{"formula": "HfZrO4", "sg": "Pc", "case": "Al substituting for Hf, polar orthorhombic phase, Hf and Zr in alternate (001) planes, charge -1, C1 symmetry, atom: the defect's Al, with 6 O as neighbours", "xc": "PBEsol at r2SCAN's lattice", "largest wavenumber from the one-atom partial Hessian (rest of the 96-site supercell frozen, one k-point) [cm-1]": 360}
{"formula": "Si2N2O", "sg": "Cmc21", "case": "F on O's site next to a vacancy of Si, charge -1, C1 symmetry, atom: the defect's F, with 1 Si as neighbours", "xc": "r²SCAN", "Einstein frequency along the stiffest axis (all other atoms fixed) [cm-1]": 717, "Einstein wavenumber along the intermediate principal axis (all other atoms fixed) [cm-1]": 229, "Einstein wavenumber along the softest principal axis (all other atoms fixed) [cm-1]": 198}
{"formula": "monoclinic ZrO2", "sg": "P21/c", "case": "C on O's site next to N on O's site, charge +3, at a 3-fold site of O, C1 symmetry, atom: the defect's N, with 1 C and 3 Zr as neighbours", "xc": "r²SCAN", "Einstein frequency along the stiffest axis (all other atoms fixed) [cm-1]": 1422, "Einstein wavenumber along the intermediate principal axis (all other atoms fixed) [cm-1]": 378, "Einstein wavenumber along the softest principal axis (all other atoms fixed) [cm-1]": 348}
{"formula": "m-HfO2", "case": "S substituting for O, charge +2, at a 3-fold site of O, C1 symmetry, atom: the defect's S, with 1 O and 3 Hf as neighbours", "xc": "PBEsol at r2SCAN's lattice", "Einstein frequency along the stiffest axis (all other atoms fixed) [cm-1]": 445}
{"formula": "hexagonal La2O3", "sg": "P-3m1", "case": "F on O's site next to Si on La's site, charge 0, at a 4-fold site of O, C1 but nearly Cs symmetry, atom: the defect's Si, with 3 O as neighbours", "xc": "r²SCAN", "Einstein frequency along the stiffest axis (all other atoms fixed) [cm-1]": 476, "Einstein wavenumber along the intermediate principal axis (all other atoms fixed) [cm-1]": 459, "Einstein wavenumber along the softest principal axis (all other atoms fixed) [cm-1]": 367}
{"formula": "zinc-blende InP", "sg": "F-43m", "case": "Si substituting for In complexed with an In vacancy, charge -1, C1 symmetry, atom: the defect's Si, with 4 P as neighbours", "xc": "r²SCAN", "remark": "a nearby empty level may soften the modes too much", "Einstein frequency along the stiffest axis (all other atoms fixed) [cm-1]": 365, "Einstein wavenumber along the intermediate principal axis (all other atoms fixed) [cm-1]": 326, "Einstein wavenumber along the softest principal axis (all other atoms fixed) [cm-1]": 323}
{"formula": "C", "sg": "Fd-3m", "case": "F on a lattice site, charge -2, C1 symmetry, atom: the defect's F, with 1 C as neighbours", "xc": "r²SCAN", "Einstein frequency along the stiffest axis (all other atoms fixed) [cm-1]": 896, "Einstein wavenumber along the intermediate principal axis (all other atoms fixed) [cm-1]": 401, "Einstein wavenumber along the softest principal axis (all other atoms fixed) [cm-1]": 343}
{"formula": "theta-Al2O3", "case": "Si substituting for Al complexed with an O vacancy, charge 0, at a 3-fold site of O, C1 symmetry, atom: the defect's Si, with 3 O and 1 Al as neighbours", "xc": "r²SCAN", "Einstein frequency along the stiffest axis (all other atoms fixed) [cm-1]": 535, "Einstein wavenumber along the intermediate principal axis (all other atoms fixed) [cm-1]": 510, "Einstein wavenumber along the softest principal axis (all other atoms fixed) [cm-1]": 419}
{"formula": "monoclinic Ga2O3", "case": "Li substituting for Ga, charge 0, at a 4-fold site of Ga, Cs symmetry, atom: the defect's Li, with 4 O as neighbours", "xc": "RPBE at r2SCAN's lattice", "Einstein frequency along the stiffest axis (all other atoms fixed) [cm-1]": 547}
{"formula": "4H-SiC", "case": "S substituting for C complexed with a Si vacancy, 4H polytype, charge -1, C1 but nearly Cs symmetry, atom: the defect's S, with 3 Si as neighbours", "xc": "HSE06 at r2SCAN's lattice", "Einstein frequency along the stiffest axis (all other atoms fixed) [cm-1]": 404}
{"formula": "wurtzite BeO", "case": "O vacancy complexed with the H interstitial, charge +1, C3v symmetry, atom: the defect's H, with 4 Be as neighbours", "xc": "r²SCAN", "remark": "the H fills the vacancy", "Einstein frequency along the stiffest axis (all other atoms fixed) [cm-1]": 1087, "Einstein wavenumber along the intermediate principal axis (all other atoms fixed) [cm-1]": 1086, "Einstein wavenumber along the softest principal axis (all other atoms fixed) [cm-1]": 1043}
{"formula": "bixbyite In2O3", "case": "N substituting for O complexed with Zn substituting for In, charge +2, C1 symmetry, atom: the defect's N, with 1 O and 1 Zn as neighbours", "xc": "r²SCAN", "Einstein frequency along the stiffest axis (all other atoms fixed) [cm-1]": 1016, "Einstein wavenumber along the intermediate principal axis (all other atoms fixed) [cm-1]": 293, "Einstein wavenumber along the softest principal axis (all other atoms fixed) [cm-1]": 206}
{"formula": "diamond cubic Si", "sg": "Fd-3m", "case": "S on Si's site next to Sb on Si's site, charge +1, C3v symmetry, atom: the defect's S, with 3 Si as neighbours", "xc": "PBEsol at r2SCAN's lattice", "largest wavenumber from the one-atom partial Hessian (rest of the 64-site supercell frozen, one k-point) [cm-1]": 295}